DFT results

According to r²SCAN+rVV10, the reaction Ru(dmbd)(CO)3 → Ru(dmbd)(CO)2* + CO* (Ru(dmbd)(CO)3 = tricarbonyl(2,3-dimethylbutadiene)ruthenium) at a full inhibitor layer of bis(dimethylamino)dimethylsilane (bound by SiMe2(NMe2)2 → SiC6H17N2* + ½ H2; 1.9 per nm²) on clean Ru(0001) surface (1.57 nm² cell) (remark: not checked against measurements; the inhibitors move aside, over an unknown barrier) has a reaction energy to the adsorbed products, relative to the separated reactants of -2.58 eV. According to ωB97M-V//r²SCAN+rVV10 with a CCSD(T) cluster correction, the reaction SiCl2(g) → SiCl2* (addition to dangling bonds; one Si atom bonds to the bare site) at a bare Si atom on otherwise H-saturated 4H-SiC(0001) (a neighbouring Si bears H, 0.98 nm² cell) (remark: not checked against measurements) has a product energy referenced to the separated reactants of -1.56 eV. According to HSE06-D3(BJ)//r²SCAN+rVV10, the reaction GeCl2(g) → GeCl2* (addition to dangling bonds; the Ge atom bridges the two sites) at the two atoms of one dimer (bare Ge and bare Ge) on otherwise H-passivated Ge(001)-2×1 surface (2.56 nm² cell) (remark: not checked against measurements) has a product energy referenced to the separated reactants of -1.59 eV. At the optB88-vdW//r²SCAN+rVV10 level, the reaction O-[C5H15N2Si]* + MoO2Cl2 → O-MoOCl2(O[C5H15N2Si])* at a full inhibitor layer of tris(dimethylamino)(methyl)silane (bound by SiMe(NMe2)3 + H* → SiC5H15N2* + C2H7N; 1.4 per nm²) on non-crystalline SiO2 with 4.1 surface OH groups per square nanometer (1.45 nm² cell) (remark: not checked against measurements; one patch of a glass that a learned potential made; other bonds change too; the slab has a lower form) shows a reaction energy to the adsorbed products, relative to the separated reactants of -1.02 eV. At the r²SCAN+rVV10//rev-vdW-DF2 level, the decomposition of surface-bound SiHF2 to surface-bound SiHF and fluorine adatom on Ir(211) (remark: not checked against measurements) shows an energy of reaction with all species adsorbed separately of 0.27 eV. According to optB88-vdW//rev-vdW-DF2, CHOH(ads) → HCO(ads) + H(ads) on NiSi(010) (Ni/Si termination, b < a < c) (remark: not checked against measurements) has an energy of reaction with all species adsorbed separately of -0.79 eV. At the optB88-vdW//rev-vdW-DF2 level, the decomposition of surface-bound CHCHO to surface-bound CCHO and hydrogen adatom on Mo(321) (remark: not checked against measurements) shows an energy of reaction with all species adsorbed separately of -0.60 eV. According to optB88-vdW//r²SCAN+rVV10, the reaction C3H9OSi* + H2 → C3H10OSi + H* at a full inhibitor layer of (dimethylamino)trimethylsilane (bound by SiMe3(NMe2) + H* → SiC3H9* + C2H7N; 3.0 per nm²) on hydroxylated m-ZrO2(-111) surface (4.5 bridging OH/nm²) (1.33 nm² cell) (remark: r2SCAN+rVV10 missed its lab check on layers' densities and losses) has a reaction energy to the adsorbed products, relative to the separated reactants of 1.04 eV, an E(separated products) − E(separated reactants) of 2.24 eV and an E_des of the gaseous product of 1.20 eV. At the optB88-vdW//rev-vdW-DF2 level, the reaction OH* → H* + O* on Mo/N-terminated β-Mo2N(001) (remark: not checked against measurements) shows an energy of reaction with all species adsorbed separately of -0.33 eV. At the HSE06-D3(BJ)//r²SCAN+rVV10 level, the etch step *Ga + *OH + HCl(g) → *Ga-Cl + H2O(g) (HCl turning OH into H2O) on hydroxylated β-Ga2O3(010), with 5.8 terminal OH and 5.8 bridging OH per nm² (1.37 nm² cell) (remark: not checked against measurements) shows a net energy change from isolated reactants to isolated products of -0.57 eV, an overall reaction energy at the best site identified (reactants and products both separated) of -0.70 eV, an energy of reaction from infinitely separated reactants to surface-bound products prior to desorption of -1.33 eV and a desorption energy E_des of the volatile product of 0.76 eV. According to rev-vdW-DF2//r²SCAN+rVV10, the reaction 2 P (top layer) → P2(g) + a dimer vacancy (desorption of a group V dimer) at the two atoms of one dimer (bare P and bare P) on clean strained-Si (001) surface (2×1, +3.0% in-plane strain) (2.51 nm² cell) (remark: not checked against measurements) has an energy of reaction to the separated products of 4.66 eV. At the rev-vdW-DF2 level, the decomposition of surface-bound CHCHCHCHCC to surface-bound CCHCHCHCC and hydrogen adatom on Cu(111) (remark: not checked against measurements) shows an energy of reaction with all species adsorbed separately of 0.15 eV. According to RPBE//r²SCAN+rVV10, the reaction AlMe3 → AlMe2* + Me* (dissociative adsorption) on bare Si(100), with buckled dimers (p(2×2)) (1.18 nm² cell) (remark: not checked against measurements) has a final-state energy referenced to the separated reactants of -1.69 eV and a reaction energy (from the separated reactants to the product, at the best site found) of -1.83 eV. According to RPBE//rev-vdW-DF2, the reaction Al(N(CH3)2)2(MeCp)* → Al(N(CH3)2)2* + (MeCp)* on Al/Sc-terminated Al3Sc(111) (remark: this method puts whole depositions too far uphill) has an energy of reaction with all species adsorbed separately of -1.14 eV. According to rev-vdW-DF2//r²SCAN+rVV10, the reaction MoOCl4 → MoOCl3* + Cl* on clean Co(0001) surface (0.84 nm² cell) (remark: not checked against measurements) has an energy change from isolated reactants to adsorbed products, surface annealed of -3.95 eV. According to RPBE//r²SCAN+rVV10, the ligand transfer F* + HCl → Cl* + HF, which hands Cl to a top Mg atom (originally bonded to 5 F) on MgF2 (110) surface (1.58 nm² cell) (remark: not checked against measurements; the ligand ends on another atom) has an energy of reaction between the separated reactants and the separated products of 0.53 eV. According to rev-vdW-DF2, the reaction RhI3* → RhI2* + I* on Al/Rh-terminated RhAl(110) (remark: this method puts whole depositions too far uphill) has an energy of reaction with all species adsorbed separately of -0.23 eV. According to rev-vdW-DF2, the elementary step *SiCl3N(C(CH3)(NCH3))(CH3) → *SiCl2N(C(CH3)(NCH3))(CH3) + *Cl over IrSi(011) (Si-terminated, cell with b < a < c) (remark: not checked against measurements; a lower, chelated state may have been missed) has an energy of reaction with all species adsorbed separately of -2.03 eV. According to optB88-vdW//rev-vdW-DF2, Al(CH3)3* + TiI4* -> Al(CH3)3I* + TiI3* on γ-TiAl(110) with Al termination (remark: this method puts whole depositions too far uphill; an adsorbed state has a lower form, perhaps behind a barrier) has an energy of reaction with all species adsorbed separately of -1.12 eV. According to r²SCAN+rVV10//rev-vdW-DF2, the surface reaction Al(C2H5)(ads) + H(ads) → Al(ads) + C2H6(ads) on Al-terminated Al3Ta(110) (remark: this method puts whole depositions too far uphill) has an energy of reaction with all species adsorbed separately of -0.61 eV. At the r²SCAN+rVV10 level, the reaction [CH3S]* + Ru(tmm)(CO)3 → [CH3S]Ru(tmm)(CO)2* + CO (Ru(tmm)(CO)3 = tricarbonyl(trimethylenemethane)ruthenium) at a full inhibitor layer of methanethiol (bound by MeSH → CH3S* + ½ H2; 6.2 per nm²), less one molecule per cell, on clean TiN(100) surface (1.78 nm² cell) (remark: not checked against measurements) shows a reaction energy to the adsorbed products, relative to the separated reactants of 1.33 eV and an E(separated products) − E(separated reactants) of 1.24 eV. At the optB88-vdW//r²SCAN+rVV10 level, the reaction [C6H6N]* + HfCl4 → Cl* + [C6H6N]HfCl3 at a full inhibitor layer of aniline (bound by aniline + OH* → C6H6N* + H2O; 3.9 per nm²), less one molecule per cell, on non-crystalline Ta2O5 with 4.7 surface OH groups per square nanometer (1.27 nm² cell) (remark: not checked against measurements; in the adsorbed product the ligand only bridges to the surface; one patch of a glass that a learned potential made; the slab has a lower form) shows a reaction energy to the adsorbed products, relative to the separated reactants of -0.93 eV. According to HSE06-D3(BJ)//r²SCAN+rVV10, the reaction Mo(cht)(CO)2* + H2 → MoH(CO)2(cht·H)* on amorphous Al2O3 with 7.2 OH per nm², carrying the product of Mo(cht)(CO)3 → Mo(cht)(CO)2* + CO (1.11 nm² cell) (remark: not checked against measurements; one patch of a glass that a learned potential made; the slab has a lower form) has a reaction energy to the adsorbed products, relative to the separated reactants of 0.53 eV. According to RPBE//rev-vdW-DF2, the reaction SiFN(CH3)2* → SiN(CH3)2* + F* on Si-terminated NbSi2(10-12) (remark: not checked against measurements) has an energy of reaction with all species adsorbed separately of -0.20 eV.